First-principles data

Q: What does DD-PBE0 give for an O vacancy occupied by two H in amorphous In-Ga-Zn oxide with In:Ga:Zn = 3:2:1 (remark: a learned potential made the glass; not checked against measurements)?
A: The transition energy E(+2/0), standard deviation over sites is 0.18 eV and the std. dev. of ε(+2/0) across sites, each charge state taken after any hop to lower energy is 0.24 eV.

Task: estimate the HSE06 result for an O vacancy holding two H in amorphous InGaZnO4 of low density (4.75 g/cm³) (remark: a learned potential made the glass; not checked against measurements; the RPA puts such levels lower in energy).
Answer: transition energy E(+2/0), standard deviation over sites 0.25 eV and std. dev. of ε(+2/0) across sites, each charge state taken after any hop to lower energy 0.20 eV

Task: estimate the HSE06 (relaxed in HSE06) result for O-site F in amorphous In-Ga mixed oxide ([In]:[Ga] = 1:2) (remark: a learned potential made the glass; not checked against measurements; some sites trap no further electrons; some of its traps are shallow in r2SCAN, and may ionise in a larger cell).
Answer: transition energy E(+1/-1), standard deviation over sites 0.32 eV

Q: What does DD-PBE0 give for a-InGaZnO (In:Ga:Zn = 2:1:1) with one O atom replaced by N (remark: a learned potential made the glass; not checked against measurements, and a related check on crystals missed)?
A: The transition energy E(+1/-1), standard deviation over sites is 0.24 eV and the standard deviation across defect sites of the +1/-1 thermodynamic transition level measured from the valence band edge is 0.25 eV.

Task: estimate the HSE06 (relaxed in HSE06) result for a-InGaZnO (In:Ga:Zn = 1:4:1) with one O atom replaced by N (remark: a learned potential made the glass; not checked against measurements, and a related check on crystals missed).
Answer: transition energy E(+1/-1), standard deviation over sites 0.26 eV, transition energy E(+1/0), standard deviation over sites 0.38 eV, transition energy E(0/-1), standard deviation over sites 0.41 eV, standard deviation across defect sites of the +1/-1 thermodynamic transition level measured from the valence band edge 0.20 eV, standard deviation across defect sites of the +1/0 thermodynamic transition level measured from the valence band edge 0.35 eV and standard deviation across defect sites of the 0/-1 thermodynamic transition level measured from the valence band edge 0.37 eV

Task: estimate the DD-PBE0 result for an O vacancy occupied by two H in amorphous In-Ga-Zn oxide with In:Ga:Zn = 4:1:1 (remark: a learned potential made the glass; not checked against measurements).
Answer: transition energy E(+2/0), standard deviation over sites 0.23 eV and std. dev. of ε(+2/0) across sites, each charge state taken after any hop to lower energy 0.20 eV

Q: What does HSE06 (relaxed in HSE06) give for a-InGaZnO (In:Ga:Zn = 1:1:4) with one O atom replaced by N (remark: a learned potential made the glass; not checked against measurements, and a related check on crystals missed)?
A: The transition energy E(+1/-1), standard deviation over sites is 0.18 eV, the transition energy E(+1/0), standard deviation over sites is 0.38 eV, the transition energy E(0/-1), standard deviation over sites is 0.33 eV, the standard deviation across defect sites of the +1/-1 thermodynamic transition level measured from the valence band edge is 0.17 eV, the standard deviation across defect sites of the +1/0 thermodynamic transition level measured from the valence band edge is 0.36 eV and the standard deviation across defect sites of the 0/-1 thermodynamic transition level measured from the valence band edge is 0.33 eV.

Task: estimate the HISS result for H interstitial in amorphous In-Zn-O (In:Zn = 1:5) (remark: a learned potential made the glass; not checked against measurements).
Answer: σ[ε(+1/-1)] over sites (q = -1: hydride only) 0.25 eV

Q: What does HSE06 give for H_i defect in amorphous In-Ga-Zn oxide, cation ratio In:Ga:Zn = 3:1:2 (remark: a learned potential made the glass; not checked against measurements; the RPA puts such levels lower in energy)?
A: The σ[ε(+1/-1)] over sites (q = -1: hydride only) is 0.21 eV.

Q: What does HSE06 give for vacant O site in amorphous In–Ga oxide (In:Ga = 1:5) (remark: a learned potential made the glass; not checked against measurements; the RPA puts such levels lower in energy)?
A: The transition energy E(+2/0), standard deviation over sites is 0.41 eV, the std. dev. of ε(+2/0) across sites, each charge state taken after any hop to lower energy is 0.28 eV and the standard deviation across sites of the ε(+2/0) level, with the +2 and 0 states at the same site is 0.45 eV.